First-principles data

1. zeta-Nb<sub>2</sub>O<sub>5</sub>, substitutional Si on the Nb site: r²SCAN Q<sub>Bader</sub>(Si), q = +3 3.32 e, Q<sub>Bader</sub>(Si), q = -1 3.32 e
2. bare Ru(0001) slab, reaction RuO4 → RuO3* + O* at a full inhibitor layer of 3-hexyne (bound by hexyne → C6H9* + ½ H2; 3.2 per nm²), 1.57 nm² supercell, gas pressure 10 Pa: transition-state theory on r2SCAN+rVV10 (remark: not checked against measurements; from a constrained structure, not a true saddle; the adsorbed precursor is ionized, so this holds only at about one per cell; the top may be a constrained point on the way into the layer; with estimated vibrations) activation energy for reaction out of the adsorbed state from the Arrhenius equation at 250 °C 0.05 eV, log₁₀ of the Arrhenius prefactor for the surface reaction starting from the adsorbed state, in s⁻¹, at 250 °C 11.7, log10 of the surface reaction rate constant relative to the adsorbed state, k in s⁻¹, T = 250 °C 11.1
3. the reaction CH3I* → CH3* + I* on N-terminated ε-TaN(10-11): harmonic transition-state theory on r2SCAN+rVV10//rev-vdW-DF2 (remark: the same calculation in rev-vdW-DF2 missed its lab check on barriers) log10(k<sub>1</sub>/s⁻¹), forward step, T = 200 °C 7.7, log10(k<sub>1</sub>/s⁻¹), forward step, T = 300 °C 8.6, log10(k<sub>1</sub>/s⁻¹), forward step, T = 400 °C 9.2, log10 of the backward rate constant in site⁻¹ s⁻¹ at 300 °C and unit coverages -12.5, reactive sticking coefficient at 300 °C (log10) 0.0
4. W(110) (clean surface), C atom (bonded to H, 2 C and Ru; one of 5 alike) of intact adsorbed RuCp2, surface coverage 0.88 nm⁻²: PBEsol ΔSCF on r2SCAN+rVV10 geometries (remark: not checked against measurements; partly dissociated, with a bond stretched by over 18%) C 1s core-level shift relative to C bonded to H, 2 C and Ru in gas-phase RuCp2 (adsorbate-free surface's work function added) -0.69 eV
5. Ir [Fm-3m], [111] tensile deformation with full transverse and shear relaxation: RPBE (remark: the same calculation in r2SCAN missed its lab check; in r2SCAN an instability sets in before the peak) ideal strength in tension (first peak of the true stress vs. strain curve) 43.9 GPa
6. Si(110), with one H on each top Si atom, after replacing 9.6 H per nm² by F, reaction H(surface) + HF(g) → F(surface) + H2(g), 1.25 nm² cell: r2SCAN+rVV10 (remark: this method missed its lab check on metals) coverage-averaged reaction energy, 0 → this coverage -0.96 eV, incremental reaction energy, averaged from 7.2 per nm² up to this coverage -0.89 eV
7. Co(0001) (clean surface), Cl atom (in Cl4Mo; bonded to Mo, and to 2 Co of the surface) of reacted MoCl5 (split into Cl4Mo (on Co) and Cl (on Co)), surface coverage 1.19 nm⁻²: r2SCAN ΔSCF on r2SCAN+rVV10 geometries (remark: its lab check passed, but had no case like this; other products may be lower) E<sub>B</sub>(Cl 2p3/2) (E<sub>F</sub> = 0, calibrated to one experimental line) 198.62 eV
8. amorphous In-Ga-Zn oxide (In:Ga:Zn = 2:1:2), In atom (bonded to 5 O; 3.24 Å from the defect) at an O vacancy (charge 0; the missing O was bonded to 1 In, 1 Ga and 1 Zn; nearest metals Zn at 1.7 Å, In at 1.8 Å, Ga at 2.4 Å, Zn at 2.9 Å and In at 3.2 Å): r²SCAN (remark: such values missed their lab check, which had only other elements; a learned potential made the glass; the sign means little, as η is near 1) C_Q (e²qQ/h) of ¹¹⁵In 157 MHz, EFG asymmetry parameter η 0.90
9. a-InGaZnO<sub>4</sub> (cooling rate 270 K/ps), O atom (bonded to 1 In and 2 Zn; 2.70 Å from the defect) at an O vacancy (charge 0; the missing O was bonded to 1 In, 1 Ga and 1 Zn; nearest metals Zn at 1.3 Å, Ga at 2.0 Å, In at 2.4 Å, Ga at 3.2 Å and Ga at 3.5 Å): HSE06 on r2SCAN geometries (remark: such values missed their lab check; a learned potential made the glass) C_Q (e²qQ/h) of ¹⁷O 4.57 MHz
10. Si–N bond-breaking reaction of Si(OH)<sub>3</sub>-NH<sub>2</sub> (a cluster representing silicon nitride) with F⁻ and NH<sub>4</sub>⁺ in water, associative route in 1 M pre-associated etchant with 3 extra explicit solvent waters: LC-ωPBE-D3(BJ)/SMD//B3LYP-D4 (remark: this method missed its lab check) Gibbs free energy of the reactant complex relative to the separated reactants at 25 °C 23.9 kJ/mol, free energy of TS1 (Si–F formation with H transfer) relative to the isolated reactants at 25 °C 44.9 kJ/mol, free energy of the adduct intermediate relative to the isolated reactants at 25 °C -13.2 kJ/mol, Gibbs energy at 25 °C of the second transition state, where the silicon–nitrogen bond breaks, referenced to infinitely separated reactants 7.9 kJ/mol, relative Gibbs energy of the post-reaction complex (25 °C, separated reactants as zero) -13.8 kJ/mol
11. amorphous SiO2 with 4.1 F per nm², O atom (in C3H6O; bonded to C, and to Si of the surface) of reacted acetone (inserted into a surface Si-O bond), coverage 0.69 per nm²: HSE06 ΔSCF on r2SCAN+rVV10 geometries (remark: its lab check passed, but had no case like this; one small patch, and a learned potential made the glass; the surface is metastable, as it has a lower form; other products may be lower) O 1s core-level binding energy (CLBE, from the surface's pre-adsorption vacuum level, aligned to one measured peak) 538.25 eV, ΔBE(O 1s) vs. the substrate peak -0.55 eV
12. appearance of Cl⁺ from gaseous TaCl(OH) under electron impact (co-products: Ta(OH) + 2 e⁻): PBE0-D3(BJ)//ωB97X-D3(BJ) (remark: not checked against measurements; a ground state's spin is unsure) thermochemical onset at 0 K 18.30 eV
13. Hf<sub>2</sub>PbC MAX phase: GGA-PBEsol (remark: not checked against measurements) (ħω_p,a)² 35.3 eV², square of the intraband plasma energy along the c axis 9.19 eV²
14. hydrogenated a-SiC containing 42 atom % H (Si<sub>40</sub>C<sub>44</sub>H<sub>60</sub> supercell), reaction Si-H + NH3 → Si-NH2 + H2 of one molecule with one Si-H bond, at one 1.49 Å bond picked as typical, with the attacked Si bonded to 2 H and 2 C, and the leaving H to 1 Si, at the transition state: r2SCAN+rVV10 (remark: the glass is a bond-switching model) imaginary normal-mode frequency with the remainder of the glass matrix immobilized 1214 1/cm, internuclear distance r between the attacked silicon and the leaving hydrogen 2.03 Å, Si–N_mol distance at the attacked Si 1.85 Å, N(molecule)–H(transferred) distance 1.19 Å, distance of the transferred hydrogen atom from the leaving hydrogen atom 1.16 Å
15. reaction Ni(CH3NC(CH3)NCH2)(Me-amd)* → Ni(Me-amd)* + CH3NC(CH3)NCH2* on Ni-terminated δ-Ni2Si(100) (axes b < a < c), Me-amd: N,N'-dimethylacetamidinate: harmonic transition-state theory on RPBE//rev-vdW-DF2 log10(k<sub>1</sub>/s⁻¹), forward step, T = 200 °C 13.0, log10(k<sub>1</sub>/s⁻¹), forward step, T = 300 °C 13.1, log10(k<sub>1</sub>/s⁻¹), forward step, T = 400 °C 13.1, log10 of the backward rate constant in site⁻¹ s⁻¹ at 300 °C and unit coverages 8.6
16. glassy MgSiO<sub>3</sub>, one H2 molecule, transition state at the bottleneck of one cell, in a ring of 2 Mg, 3 Si and 5 O atoms, centered 1.98 Å from the nearest atom of the unperturbed glass, shortest contact H–O 1.96 Å: r2SCAN+rVV10 (remark: a learned potential made the glass; bonds of the glass change) overall charge on the molecule by Bader partitioning -0.04 e, intramolecular bond length 0.747 Å, largest single-atom displacement of the glass network 0.65 Å, glass deformation energy E<sub>def</sub> 0.41 eV
17. ZrO<sub>2</sub>, polar orthorhombic Pca21 structure, O sublattice 1.56% vacant with no charge compensation, supercell of Zr<sub>32</sub>O<sub>63</sub>, σ<sub>ij</sub> = 0 for all components: HSE (remark: not checked against measurements) bulk modulus K (VRH) 206 GPa, G<sub>H</sub> 108 GPa
18. P42/nmc tetragonal ZrO<sub>2</sub> containing 6.25% aluminum and 6.25% tantalum on the metal sites, σ = 0, single SQS configuration, Zr<sub>28</sub>Al<sub>2</sub>Ta<sub>2</sub>O<sub>64</sub>: HSE06 on r2SCAN+rVV10 geometries (remark: the same calculation in r2SCAN+rVV10 missed its lab check) ΔE relative to the polar Pca2_1 phase -0.5 meV per formula unit
19. layer-ordered wurtzite AlN with Y on 25% of cation sites, all in every second (0001) cation layer, monodomain state, Al<sub>36</sub>Y<sub>12</sub>N<sub>48</sub> cell at its equilibrium lattice parameters: HSE (remark: not checked against measurements) piezoelectric tensor element e33 1.47 C m⁻², piezoelectric tensor element e31 -0.53 C m⁻², piezoelectric tensor element e15 -0.48 C m⁻², clamped-film piezoelectric coefficient e<sub>31</sub>,f -1.16 C m⁻²
20. pair of neutral H and Sn atoms in vacuum, lowest electronic state identified: scalar-relativistic r2SCAN splitting between the two lowest-energy electron configurations found (R = 0.8 Å) 0.09 eV, splitting between the two lowest-energy electron configurations found (R = 0.9 Å) 0.28 eV, splitting between the two lowest-energy electron configurations found (R = 1 Å) 0.60 eV, splitting between the two lowest-energy electron configurations found (R = 1.1 Å) 0.88 eV
21. Pt [Fm-3m], atomic hydrogen adsorbed on the (111) surface, unreconstructed vicinal (332), close-packed B-type steps (triangular microfacet), terrace width 12.8 Å, one H per 8.3 Å of step length, H at a step site bound to 2 step-edge Pt: GGA-PBEsol height relative to the unrelaxed step edge 0.88 Å, lateral offset from the unrelaxed step edge toward the lower terrace 0.15 Å, shortest H-Pt interatomic distance 1.74 Å
22. reaction Mo((CH3)3CN)2(N(CH3)2)2* → Mo(CH3C(CH2)(CH3)N)((CH3)3CN)(N(CH3)2)2* + H* on Mo(110): rev-vdW-DF2 carbon-hydrogen distance in the activated complex (bond being broken) 1.56 Å, imaginary frequency of the transition state (magnitude, rigid slab) 1118 1/cm, q<sub>Bader</sub>(ads) at the TS -1.92 e, zero-point energy contribution to the forward activation barrier -0.18 eV
23. amorphous In-Zn oxide (In:Zn = 1:3), O atom (bonded to 3 In and 1 Zn; 3.75 Å from the defect) at an O vacancy (charge 0; the missing O was bonded to 1 In and 3 Zn; nearest metals Zn at 1.7 Å, In at 1.9 Å, Zn at 2.1 Å, Zn at 2.4 Å and Zn at 3.2 Å): LAK on r2SCAN geometries (remark: such values missed their lab check; a learned potential made the glass; it may ionize in a larger cell; the sign means little, as η is near 1) C_Q (e²qQ/h) of ¹⁷O -1.89 MHz
24. the gas-phase reaction Mo(MeCp)(CO)2(NO) + H2 → MoH(CO)2(NO) + MeCpH: ωB97M-V//PBE0-D3(BJ) (remark: not checked against measurements; the saddle lies below the separated products; oxidative addition wasn't searched) Δ‡H (one step, 298 K, from separated reactants) 245.8 kJ/mol, Δ‡G (one step, 298 K, 1 bar, from separated reactants) 277 kJ/mol, Δ‡G (one step, 500 K, 1 bar, from separated reactants) 301 kJ/mol, Δ‡G (one step, 700 K, 1 bar, from separated reactants) 325 kJ/mol
25. the reaction cyclo[CH2CH2CH2CHCH]* → cyclo[CH2CH2CHCHCH]* + H* on Rh(211): harmonic transition-state theory on r2SCAN+rVV10//rev-vdW-DF2 (remark: the same calculation in rev-vdW-DF2 missed its lab check on barriers; the slab's lower magnetic state isn't used) log10(k<sub>1</sub>/s⁻¹), forward step, T = 200 °C 11.9, log10(k<sub>1</sub>/s⁻¹), forward step, T = 300 °C 12.1, log10(k<sub>1</sub>/s⁻¹), forward step, T = 400 °C 12.3, log10 of the backward rate constant in site⁻¹ s⁻¹ at 300 °C and unit coverages 6.8, reactive sticking coefficient at 300 °C (log10) 0.0
26. the gas-phase dissociative electron attachment e⁻ + HSCH2CH2SH → CH2CH2SH⁻ (as loosely held pieces) + SH, parent molecule: 1,2-ethanedithiol: PBE0-D3(BJ)//ωB97X-D3(BJ) (remark: not checked against measurements) thermochemical onset at 0 K 1.28 eV
27. 6-atom Ir nanocluster on ML h-BN, unreacted adsorbed state: HSE06+D3(BJ)//r2SCAN+rVV10 (remark: the same calculation in r2SCAN+rVV10 missed its lab check; the flat form isn't level) energy of the heaped or upright form less the flat-lying form -2.31 eV
28. LuIrSn [P-62m], r2SCAN structure: LAK + Boltzmann transport with a constant mean free path (remark: not checked against measurements) relative resistivity change in a transverse magnetic field (orbital effect, averaged over three axes, B times mean free path of 100 T nm) 1.6 %, relative resistivity change in a transverse magnetic field (orbital effect, averaged over three axes, B times mean free path of 1000 T nm) 35 %, orbital LMR at B × MFP = 100 T nm (mean of three axes) 0.76 %, orbital LMR at B × MFP = 1000 T nm (mean of three axes) 14 %
29. splitting of CH<sub>2</sub>CN⁺ in vacuum into neutral CN and the CH<sub>2</sub> cation, parent molecule: cyanomethyl radical: ωB97M-V//ωB97X-D3(BJ) (remark: not checked against measurements) D(0 K) 6.24 eV
30. gaseous Si(NHSiMe3), name: (trimethylsilylamido)silicon: binary-encounter-Bethe (BEB) theory on Hartree-Fock orbitals with an ωB97M-V threshold (remark: not checked against measurements) total electron-impact ionization cross section at 8 eV 0.592 Å², total electron-impact ionization cross section at 10 eV 1.18 Å², total electron-impact ionization cross section at 12 eV 1.96 Å², total electron-impact ionization cross section at 15 eV 3.72 Å², total electron-impact ionization cross section at 20 eV 7.76 Å², total electron-impact ionization cross section at 30 eV 13.2 Å²
31. rutile TiO2 [P42/mnm], vacancy of Ti, charge -1, spin 1/2, about C1 symmetry, nucleus: O with 3 Ti at 1.95 to 1.97 Å, 3.45 Å from the atom with the most spin: HSE (remark: this charge is never the stable one; the state is in doubt) oxygen-17 hyperfine interaction tensor eigenvalue closest to zero -2.41 MHz, oxygen-17 hyperfine interaction tensor eigenvalue with the middle absolute value -2.47 MHz, largest-magnitude principal value of the ¹⁷O hyperfine tensor -11.8 MHz, A<sub>iso</sub>^core(¹⁷O) 2.42 MHz
32. AlN(0001) with θ(NH<sub>2</sub>) = 0.75 and θ(NH<sub>3</sub>) = 0.25 per top-layer Al atom, reaction N-H* + Mo(NMe2)4 → N-Mo(NMe2)3* + HNMe2 (Mo(NMe2)4 = tetrakis(dimethylamido)molybdenum), 1.00 nm² surface unit cell: r2SCAN+rVV10 (remark: a structure isn't fully relaxed; the polar slab has an unscreened field) bond distance of the new Mo-N bond in the final state 2.27 Å